Computed values

Calculations on the band of the skeletal bend at Ru bonded to six C and O (mixed with the skeletal bend at C bonded to O and Ru; skeletal bend at CH bonded to two C and Ru; one mode per cell) at the reacting site after the step Ru(chd)(CO)3 → Ru(chd)(CO)2* + CO (chd = 1,3-cyclohexadiene) on α-cristobalite SiO2(101) with 4.9 single silanols per nm² (1.6 nm² cell) with r2SCAN+rVV10 (remark: not checked against measurements; the product may have lower forms) yield an infrared intensity (per cell, field normal to the surface) of 9.2 km/mol.